{"formula": "gas-phase reaction GeCl3Br → GeCl3 + Br", "xc": "PBE0-D3(BJ)", "interatomic distance from germanium to the bromine atom of the leaving ligand in the reactant [Å]": 2.264, "total Wiberg-Mayer bond order to the leaving ligand": 0.94, "inverse compliance constant of the breaking bond [N/m]": 230, "Q_Bader(L), L = leaving ligand, reactant geometry [e]": -0.40, "electronic dissociation energy to frozen fragments [kJ/mol]": 323}